Calculated properties

- nowackiite (Cu6Zn3As4S12): r2SCAN largest longitudinal piezoelectric stress constant 0.13 C/m2, maximum longitudinal piezoelectric strain coefficient 1.3 pC/N, largest piezoelectric shear constant d 2.0 pC/N, magnitude of the hydrostatic piezoelectric coefficient dh 1.2 pC/N, maximum longitudinal piezoelectric voltage coefficient g33* 11.8 mV m/N, square of the maximum thickness-mode electromechanical coupling factor 0.1 %
- Lu2O2S (P-3m1): r2SCAN heat of formation -3.46 eV atom⁻¹
- half-Heusler HoPtBi, conduction electrons: HSE06 S at carrier concentration 1e+18 cm⁻³ and T = 300 K 19 uV/K, S at carrier concentration 1e+19 cm⁻³ and T = 300 K -89 uV/K, S at carrier concentration 1e+20 cm⁻³ and T = 300 K -47 uV/K
- monoclinic Mg2 O8 Pt3 (C2/m): r2SCAN high-frequency dielectric constant 5.51, vibrational part of the static dielectric constant 3.49, n 2.35, Δn 0.571, normal-incidence reflectance below the band gap 0.162, electronic dipole polarizability 21.7 Å³ per formula unit
- monoclinic S2 Si1 Sr2 Te2 (P2_1/m): r2SCAN+rVV10 and r2SCAN ⟨ħω_LO⟩ 20 meV
- orthorhombic B4 Ta3 (Immm), at 600 kelvin: r2SCAN (remark: metallic, and in good metals electrons carry most of the heat; by r2SCAN, their part is 76 W/(m K) at 300 K; the lattice part leaves out scattering by electrons, so may be too high) lattice thermal conductivity 20 W/m-K, isotopically pure lattice thermal conductivity 20 W/m-K, phonon thermal conductivity κph in grains of size 100 nm 13 W/m-K, thermal diffusivity α (lattice only) 5.5 mm²/s, isochoric heat capacity Cv 3.63 MJ/(m³ K), anharmonic phonon line width in % of frequency (heat-capacity-weighted average) 1.3
- triclinic In2 S5 Te1 (P1): r2SCAN and r2SCAN+rVV10 high-frequency dielectric constant 6.27, vibrational part of the static dielectric constant 10.4, n 2.50, Δn 0.509, normal-incidence reflectance below the band gap 0.184, electronic dipole polarizability 33.6 Å³ per formula unit
- cubic Al1 Rh1 Ru1 Ti1 (F-43m): r2SCAN + spin-orbit coupling (remark: The undoped crystal's own electrons and holes change the coefficient by 10 μV/K or more up to 10¹⁹ per cm³ at 300 K, up to 10²⁰ at 600 K and up to 10²⁰ at 900 K, and the second set's often at heavier doping and lower temperature too. Those values, of which some even have their sign reversed, hang on the gap, and on giving electrons and holes the same relaxation time. HSE06 gives these bands a gap of 0.45 eV) relaxation-time-normalized electrical conductivity of the undoped crystal at 300 K 1.8 ×10¹⁸ per Ω m s, relaxation-time-normalized electrical conductivity of the undoped crystal at 600 K 7.8 ×10¹⁸ per Ω m s, relaxation-time-normalized electrical conductivity of the undoped crystal at 900 K 16 ×10¹⁸ per Ω m s